At the DFT (r2SCAN) level, In15BiPb8O40(100) (Cm) shows a surface energy per unit area of 0.9 J m⁻².

According to DFT (r2SCAN), GaGeO2(01-18) (R-3m) has a workfunction of 4.8 eV.

At the DFT (r2SCAN) level, interstitial S in Gd2Si2O7 (P21/c) shows a binding energy E_b of one inserted S atom of -3.26 eV, a lattice volume expansion due to a single sulfur interstitial of 24.4 Å^3 and a total magnetic moment of the cell with one extra S atom relative to the pristine cell of 0.00 Bohr magnetons.

At the DFT-PBEsol level, Ti4N5 (I4/m) shows a cell volume per atom of 10 A^3/atom.

At the r²SCAN, against HSE06's band edges level, K incorporated on the Ba sublattice in Y2Ba2O5 (C2/m) shows an acceptor CTL w.r.t. VBM of 0.88 eV and a deepest defect level measured from the nearest band edge of 0.88 eV.

According to r²SCAN+rVV10, GeVTe6(001) (C2/m) has a surface energy per unit area of 0.2 J m⁻².

According to r²SCAN+rVV10, the (100) surface of NiBi3 (Im-3) (no spin) has a surface energy per unit area of 0.7 J m⁻².

According to DFT (r2SCAN), ordered RuSn0.0625Si0.9375 (Fm-3m) has a cell volume per atom of 13 A^3/atom.

At the r²SCAN+U+rVV10, quasi-harmonic to first order level, Gd2Mo3O12 (C2/c) shows an α_V/3 (300 K, r2SCAN+U) of 6.8 ppm/K, an average linear CTE (300–1000 K, r2SCAN+U) of 7.8 ppm/K, a mean Grüneisen coefficient at room temperature using Hubbard-corrected r2SCAN of 0.70 and an αK_T at room temperature from r²SCAN+U of 1.58 MPa/K.

According to DFT (r2SCAN), SnPb6O8 (F-43m) has a bulk elastic modulus of 26 GPa.

At the DFT (r2SCAN) level, PtNiCa2P2 (Pmc21) shows a magnetization M of 0.0 μB/atom.

At the the study of adsorption in HSE06+D4 (starting from r²SCAN's structures) level, WGeAs(20-1) (C2/m) shows a H adsorption energy (HSE06+D4) of -0.61 eV.

According to DFT (r2SCAN), ZrHfSb (Cmce) (non-spin-polarized) has a crystal density of 9.70 g/cm^3, a cohesive energy of the solid of 5.52 eV/atom and a density of states at the Fermi level of 0.557 per eV per atom.

According to RPBE against the same mixture relaxed again, Al4CoLa (Pmma) (compare: mixture) has a ΔE_RPBE vs. competing-phase mixture of -20 meV/atom.

According to r²SCAN+rVV10, a neutral Te vacancy in CdZn2Te3 (Cc) (Te-rich) has a defect formation enthalpy ΔH_f of 2.8 eV.

At the r²SCAN+U+rVV10 level, beta-MoZnO4 shows a rigidity modulus of 47 GPa and a tensile modulus of 127 GPa.